Within PBEsol+SOC, the (010) surface of Fe2P2O7 (C2/m) (4.0 Å film) is found to have a largest spin moment on one atom of 3.502 μB and a largest orbital moment on one atom, in size of 0.052 μB.

Mg substituting for Hf in HfNi2Si2 (I4/mmm) (1 in 5) was studied in PBEsol, where its density of states within about 0.4 eV of the Fermi level equals 0.541 states/eV per atom.

Within MACE-MPA-0 (machine-learned potential), the (110) surface of In4SnTe5 (I4/mmm) (12.4 Å film) is found to have a surface energy of 0.12 J/m2.

Within HSE12s, a (10-11)-oriented surface of Ga8Pt6Si (R-3, no. 148) (film 11.7 angstroms in thickness) (remark: doubtful: it includes the strain energy of another functional's geometry) is found to have a surface energy of 1.34 J/m2.

Within optB88-vdW, Pb substituting for Ga in BaIrGa2 (P63/mmc) (1 in 16) (remark: doubtful: it includes the strain energy of another functional's geometry) is found to have a substitution energy of 0.91 eV.

Within HSE06, the (11-20) surface of MgHgZn2Te4 (P3m1) (11.0 Å film) is found to have a theoretical band gap of 2.14 eV.

Within PBEsol+DMFT, a neutral N vacancy (next to 3 Mo and 3 V) in MoV2TiN4 (P3m1, no. 156) (32 atoms per supercell) is found to have a largest lasting moment of a d shell in the paramagnet of 0.597 μB and a largest instantaneous moment of a d shell of 1.850 μB.

Within HSE06, ZnIrBa2O6 (Fm-3m, no. 225) (remark: not the ground state) is found to have a theoretical gap between filled and empty levels of 1.552 eV and a largest spin moment on one atom of 1.401 μB.

Within rVV10, a sheet of HgCa2Br6 (C2/m, no. 12) (3 monolayers) (remark: doubtful) is found to have a hole mass (harmonic mean over directions) of 2.860 m_e.

Zn substituting for B (site 2 of 2) in SrB4O7 (Pmn21) (1 in 16) was studied in r2SCAN+rVV10 (remark: doubtful: the cell isn't fully relaxed), where its substitution energy equals 5.88 eV.

Within LDA, a (001)-oriented surface of PdV (P4/nmm, no. 129) (film 5.9 angstroms in thickness) (remark: doubtful: it includes the strain energy of another functional's geometry) is found to have a surface energy of 2.20 J/m2.

ZnNi5Sc4 (P4/mmm, no. 123) was studied in PBEsol, where its volume equals 14.5 Å³/atom.

Ta2NaKO6 (P4/mmm, no. 123) was studied in SevenNet-0 (machine-learned potential), where its elastic constant C44 equals 80.22 GPa, its highest zone-centre vibration of the computed cell equals 880.1 cm⁻¹, its Poisson's ratio (Hill average) equals 0.262, its longitudinal speed of sound in a polycrystal equals 7.034 km/s, its transverse speed of sound in a polycrystal equals 3.994 km/s and its elastic Debye temperature equals 564.2 K.

Within HSE06, a (010)-oriented surface of Al2AuZr (Cmcm, no. 63) (film 15.3 angstroms in thickness) is found to have a theoretical band gap of 0.00 eV.

Within r2SCAN, a neutral O vacancy (site 4 of 4) in WV2IrO8 (Imm2) (36-atom cell) is found to have a density of states within about 0.4 eV of the Fermi level of 0.203 states/eV per atom, a spin polarisation near the Fermi level of 78.76 %, a net spin moment of the cell of 8.988 μB and a largest spin moment on one atom of 1.466 μB.

Within r2SCAN, the (001) surface of Sr2LaF8 (Immm) (12.1 Å film) is found to have a mean distance to the nearest neighbour of 2.429 Å, a distance between the film's outermost nuclei of 9.972 Å and a shortest distance between two atoms of 2.352 Å.

Within r2SCAN-L, Al substituting for Si (site 4 of 7) in GeSi7C7Sn (P3m1) (1 in 21) (remark: doubtful: it includes the strain energy of another functional's geometry) is found to have a substitution energy of -1.78 eV.

AlZnNi4 (C2/m, no. 12) was studied in r2SCAN, where its volume equals 11.2 Å³/atom.

A neutral Pt vacancy in ZnPt3Ca2 (R-3m, no. 166) (24 atoms per supercell) was studied in r2SCAN, where its mean outward shift of the defect site's first shell of neighbours equals -0.003 Å and its largest shift of a host atom equals 0.065 Å.

Within DD-r2SCANH, a Pt atom occupying a Sn lattice site in orthorhombic SnCd2O4 (1/4 substitution) is found to have a theoretical widest gap near the Fermi level of 2.471 eV and a theoretical gap between filled and empty levels of 2.471 eV.

InSr5Ge2 (Fmmm, no. 69) was studied in r2SCAN+D3(BJ)-ATM, where its density of states within about 0.4 eV of the Fermi level equals 0.714 states/eV per atom.

Within LDA, a (100)-oriented surface of CuAg3 (P4/nmm, no. 129) (film 5.7 angstroms in thickness) is found to have a work function of 4.46 eV.

Within r2SCAN, Hf2CoCu (P4/mmm) is found to have a theoretical band gap of 0.00 eV.

Cd2KCsP2 (P-3m1, no. 164) was studied in HSE06, where its theoretical band gap equals 1.01 eV.